DFT results

## β-Si3N4 (space group P63/m), interstitial O next to interstitial O, charge -1, spin 1/2, about C1 symmetry, nucleus: O with 2 Si at 1.64 to 1.69 Å, part of the defect, 2.24 Å from the atom with the most spin
DD-PBE0 on HSE06 geometries results
isotropic ¹⁷O hyperfine coupling a: -31.9 MHz
axial ¹⁷O hyperfine coupling b (A∥ = a + 2b): -15.1 MHz
quadrupole coupling eQVzz/h of ¹⁷O: -4.27 MHz
net spin on the atom (in its Voronoi cell): 0.082 electrons

## clean Si0.75Ge0.25(001)-(2×1), coherently strained to the Si lattice constant (−1.0%), reaction AsH3(g) → AsH2* + H* (dissociative adsorption) at the two atoms of one dimer (bare Ge and bare Ge), 2.36 nm² cell
transition-state theory on r2SCAN+rVV10 results
remark: this method missed its lab check on barriers; one random arrangement of the alloy; the adsorbed state is at another site
log10 of the rate constant of crossing the barrier in s⁻¹ (from the adsorbed state, 400 °C): 6.8
log10 of the rate constant of crossing the barrier in s⁻¹ (from the adsorbed state, 600 °C): 8.1
log10 of the rate constant of crossing the barrier in s⁻¹ (from the adsorbed state, 800 °C): 9.0
log10 of the rate constant of crossing the barrier in s⁻¹ (from the adsorbed state, 1000 °C): 9.5

## gaseous C2H2, 10 Pa in 100 Pa of N2
unimolecular rate theory on ωB97M-V//PBE0-D3(BJ) results
remark: this method missed its lab check on main-group rates; faster routes may be missing
log10 of an upper bound on the total one-step unimolecular decomposition rate in s⁻¹ (100 °C): -65.9
log10 of an upper bound on the total one-step unimolecular decomposition rate in s⁻¹ (200 °C): -49.3
log10 of an upper bound on the total one-step unimolecular decomposition rate in s⁻¹ (300 °C): -38.5
log10 of an upper bound on the total one-step unimolecular decomposition rate in s⁻¹ (400 °C): -30.9

## α-cristobalite SiO2(101) with 4.9 F per nm², ligand transfer F* + Hacac → acac* + HF, which hands acac to a top Si atom (originally bonded to 3 O and 1 F), 1.63 nm² cell
ωB97M-V//r2SCAN+rVV10 with a CCSD(T) cluster correction results
remark: not checked against measurements; the product has a lower form
reaction energy (from the separated reactants to the separated products): 0.64 eV
desorption energy of the gaseous product: 0.38 eV